We ran r2SCAN+rVV10 on dicarbonyl(cyclopentadienyl)cobalt adsorbed on a full inhibitor layer of acetylacetone (enol) (bound by Hacac → C5H7O2* + ½ H2; 2.7 per nm²) on clean (0001) surface of cobalt (surface cell area 1.47 nm²) and found that its shortest distance from the molecule's Co to an inhibitor's H is 3.09 Å, its height of the precursor's Co above the undisturbed layer's top heavy atom is 2.9 Å and its net Bader charge of the adsorbed molecule is 0.00 e.